1. Ti2Fe2Ir2AlGa (P-4m2), superlattice, 2/2 stacking: PET-OMat-S (machine-learned potential) E_form -0.7 eV/atom